Computed values

Task: estimate the rev-vdW-DF2 result for a 180°-twisted PtSe2 bilayer shifted halfway from AbC AcB to AbC BaC stacking (at -2% biaxial strain, sites lettered from the bottom, anions in capitals) (remark: not checked against measurements; sensitive to the choice of valence shells).
Answer: energy referenced to the AbC AcB stacking order 26.65 meV per unit cell and vertical separation between the closest atomic planes of neighboring layers 3.043 angstrom

Q: What does r²SCAN+rVV10 give for double-layer HfSe2 with a 180° interlayer rotation and atomic planes stacked AbC CbA from bottom to top (at -2% biaxial strain, sites lettered from the bottom, anions in capitals) (remark: not checked against measurements)?
A: The energy referenced to the AbC AcB stacking order is 67.27 meV per unit cell and the vertical separation between the closest atomic planes of neighboring layers is 3.712 angstrom.